Calculated properties

dimerized Si(100)-(2×1) surface saturated with one H atom per dimer atom, HfI4 adsorbed, supercell area of 1.18 nm² by rev-vdW-DF2//r2SCAN+rVV10 (remark: not checked against measurements) -> E_ads of the molecule (negative = bound) -0.47 eV
oxidation of the Si–H bond in the silicon cluster model Si(SiH3)3–H by ClO⁻ in aqueous solution, microsolvated by 3 additional H2O, c(etchant) = 1 mol/L, oxidation in multiple steps by ωB97M-V/SMD//B3LYP-D4 (remark: this method missed its lab check; the change with temperature is unreliable) -> Gibbs free energy barrier at 80 °C (largest rise from the reactants or any preceding minimum) 108.0 kJ/mol, log₁₀(k_TST/s⁻¹) per bond (80 °C, [etchant] = 1 M) -3.1
Cp adsorbed on Al/Ni-terminated NiAl(110) precovered with 0.6 Ni(Cp) per nm², A = 1.64 nm² by rev-vdW-DF2 -> net adsorbate charge (Bader partitioning of the electron density) -0.92 e, adsorption-induced work function change -0.32 eV, highest harmonic vibrational frequency of the adsorbate 3100 cm^-1
InGaZnO4 (amorphous, quench rate = 270 K/ps), O atom (neighbours Ga at 1.84 Å (which has 4 O), Zn at 1.99 Å (4 O), Zn at 2.04 Å (4 O); 1.84 Å from the defect) at an O vacancy holding one H (charge +1; as H on metal; the missing O was bonded to 1 In and 2 Zn; nearest metals Zn at 1.8 Å, In at 2.2 Å, Zn at 2.3 Å, In at 2.8 Å and Ga at 3.1 Å) by HSE06 ΔSCF on r2SCAN geometries (remark: not checked against measurements; a learned potential made the glass; includes a lasting rearrangement of the glass; without the cell's charged background, about 0.2 eV higher per unit of positive charge) -> O 1s core-level binding energy shift relative to the O average in the defect-free film 0.01 eV
amorphous InGaZnO_x (In/Ga/Zn molar ratio 3/1/2), O atom (bonded to 1 In and 3 Zn; 3.74 Å from the defect) at an O vacancy holding two H (charge +2; as one H on metal and a hydroxyl; the missing O was bonded to 2 In and 1 Ga; nearest metals In at 2.1 Å, In at 2.4 Å, Ga at 2.4 Å, Ga at 3.2 Å and Zn at 3.5 Å) by HSE06 on r2SCAN geometries (remark: such values missed their lab check; a learned potential made the glass) -> C_Q(¹⁷O) 2.99 MHz
amorphous SiO2 with 4.1 OH/nm², reaction MoOF4 → MoOF3* + F* at a full inhibitor layer of (dimethylamino)trimethylsilane (bound by SiMe3(NMe2) + H* → SiC3H9* + C2H7N; 2.8 per nm²), 1.45 nm² supercell, gas pressure 10 Pa by transition-state theory on optB88-vdW//r2SCAN+rVV10 (remark: not checked against measurements; an unconfirmed saddle; one patch of a glass that a learned potential made; the slab has a lower form; with estimated vibrations) -> log10 of the first-order rate constant for reaction of the adsorbed species, in s⁻¹, at 400 °C 1.7
gaseous Zn2(C7H16NO)2(Et)2 in the saturated vapor over solid Zn2(C7H16NO)2(Et)2 (C7H16NO has SMILES CN(C)CCC(C)(C)[O-]), molecular solid, P21/c, 2 f.u. per primitive cell by rev-vdW-DF2 (remark: this method missed its lab check on differences between like compounds; melting and decomposition are ignored; this method overstates metal-organics' vapor pressures, on average over tenfold; this functional's sublimation energies depend on the pseudopotentials) -> amount fraction at the temperature at which the equilibrium vapour pressure is 1 Torr 1
removal of one neutral OH fragment from the free HfF2(OH)2⁻ ion to leave HfF2(OH)⁻ by ωB97M-V//ωB97X-D3(BJ) (remark: not checked against measurements; the ion is at best metastable; a dipole-bound anion wouldn't show in this basis) -> D(0 K) 4.52 eV
single H atom adsorbed on free-standing puckered GeSe monolayer by r2SCAN+rVV10 (remark: one charge is never the lowest in HSE06 (negative U); such values missed their lab check) -> trap level Et − Ev (+/0) 0.89 eV, trap depth Ec − Et (+/0) 0.71 eV, ε(+1/0) vs. vacuum -4.09 eV, trap level Et − Ev (0/-) 0.76 eV, trap depth Ec − Et (0/-) 0.85 eV, ε(0/-1) vs. vacuum -4.23 eV
loss of one H atom from adsorbed CHCHNH2 to the surface, forming CHCHNH* and H*, on Si-terminated NiSi2(111) by r2SCAN+rVV10//rev-vdW-DF2 (remark: the same calculation in rev-vdW-DF2 missed its lab check) -> Ea from the adsorbed reactant 0.80 eV
Mg at the coincidence interface of Ru(0001) with β-Si3N4(0001), one solute atom per 1.58 nm², matched at 25:3 surface cells, rotated by 30°, Si3N4 strained by 2.6% and 2.6% by r2SCAN (remark: this method missed its lab check; an idealized interface, with no sites tried inside the Si3N4; includes a transfer of charge that parted faces wouldn't have) -> free-surface minus interface segregation energy per solute atom (Rice-Wang, negative = embrittling), with the solute on the Si3N4 fracture surface 0.10 eV, change in interfacial work of separation ΔW_sep per area, solute on the Si3N4 side after fracture 0.01 J/m^2
amorphous InGaZnO_x (In/Ga/Zn molar ratio 1/2/1), In atom (bonded to 5 O; 3.66 Å from the defect) at an O vacancy holding one H (charge +1; as H on metal; the missing O was bonded to 1 In, 2 Ga and 1 Zn; nearest metals Ga at 1.8 Å, In at 2.0 Å, Ga at 2.5 Å, Zn at 2.6 Å and Ga at 3.7 Å) by LAK on r2SCAN geometries (remark: such values missed their lab check, which had only other elements; a learned potential made the glass) -> ¹¹⁵In NQCC (C_Q) -303 MHz